Calculated properties

With PET-MAD-S 1.6 (machine-learned potential), we obtain for the gallium arsenide (1 1 0) surface (film 6.1 angstroms in thickness) a surface energy of 0.72 J/m2. Measurements on it find a surface energy of 0.86 J/m² (zinc-blende, (110) face). With PET-OMAD-S (machine-learned potential), we obtain for the silver sulphide (0 1 0) surface (Cmcm) (film 10.4 angstroms in thickness) a surface energy of 0.22 J/m2. Calculations on the zinc blende aluminum phosphide (1 1 0) surface (F-43m) (film 9.7 angstroms in thickness) with MS2 (remark: doubtful: it includes the strain energy of another functional's geometry) yield a surface energy of 1.07 J/m2. Calculations on the (010) surface of SrCaSi (Pnma) (9.8 Å film) with DFT (PBEsol) yield a surface energy of 0.79 J/m2. With r2SCAN meta-GGA, we obtain for the ZrTiSi2 (0 1 0) surface (Pmn21) (film 20.3 angstroms in thickness) a surface energy of 2.54 J/m2. With DFT (PBE), we obtain for the ZrMoTe8 (1 0 0) surface (P422) (film 19.7 angstroms in thickness) a surface energy of 0.19 J/m2. Calculations on the magnesium oxide (0 0 1) surface (film 8.3 angstroms in thickness) with r2SCAN meta-GGA yield a surface energy of 1.10 J/m2. Measurements on it find a surface energy of 1.2 J/m² ((001) face, extrapolated to 0 K, cleavage or contact angle). Calculations on the titanium monosilicide (0 1 0) surface (Cmmm) (film 12.5 angstroms in thickness) with DFT (PBE) yield a surface energy of 1.13 J/m2. With DFT (PBE), we obtain for the (001) surface of Ti (Fm-3m) (8.1 Å film) (remark: doubtful: it includes the strain energy of another functional's geometry) a surface energy of 1.57 J/m2. Measurements on Ti (phase not stated) find a mean surface energy of 1.7 J/m² (high temperature, printed temperature unit doubtful). Calculations on the tantalum arsenide (1 1 0) surface (I41md) (film 3.6 angstroms in thickness) with r2SCAN meta-GGA yield a surface energy of 1.83 J/m2. With PBE+D3(BJ), we obtain for the (11-20) surface of Ga3As2Sb (P3m1) (6.2 Å film) (remark: doubtful: it includes the strain energy of another functional's geometry) a surface energy of 0.74 J/m2. With PET-OMat-S+D3(BJ) (machine-learned potential), we obtain for the (11-20) surface of MgSiN2 (P3m1) (6.2 Å film) a surface energy of 1.38 J/m2.